compound & system & method & remark & result \\
\hline
shorted metal-ferroelectric-metal structure of Pca2_1 Hf$_{0.5}$Zr$_{0.5}$O$_2$(001) with Ru(0001) as top and bottom electrodes & 8 cation planes thick, ordered alloy, hcp Ru strained to fit the film, abrupt single-domain model, polarization counted from cubic fluorite, planes counted from the interface that the polarization points away from & r2SCAN+rVV10 & not checked against measurements; the electrode is strained by up to 5.9% & mean cation Bader charge in cation plane 1 2.58 e; mean cation Bader charge in cation plane 2 2.67 e; mean cation Bader charge in cation plane 3 2.67 e; mean cation Bader charge in cation plane 4 2.67 e; mean cation Bader charge in cation plane 5 2.67 e; mean cation Bader charge in cation plane 6 2.67 e \\
shorted PbTiO$_3$-based FeCAP (P4mm phase, (001) orientation) with Pt(001) electrodes & 13 cation planes thick, ending in TiO2, fcc Pt strained to fit the film, abrupt single-domain model, planes counted from the interface that the polarization points away from & r2SCAN+rVV10 & not checked against measurements & mean cation Bader charge in cation plane 1 2.23 e; mean cation Bader charge in cation plane 2 1.44 e; mean cation Bader charge in cation plane 3 2.29 e; mean cation Bader charge in cation plane 4 1.43 e; mean cation Bader charge in cation plane 5 2.29 e; mean cation Bader charge in cation plane 6 1.43 e \\
a shorted capacitor of polar (Pca21) Hf0.5Zr0.5O2 (001) between W(110) electrodes & 4 cation planes thick, ordered alloy, bcc W strained to fit the film, abrupt single-domain model, polarization counted from cubic fluorite, planes counted from the interface that the polarization points away from & r2SCAN+rVV10 & not checked against measurements & mean cation Bader charge in cation plane 1 2.45 e; mean cation Bader charge in cation plane 2 2.67 e; mean cation Bader charge in cation plane 3 2.66 e; mean cation Bader charge in cation plane 4 2.27 e \\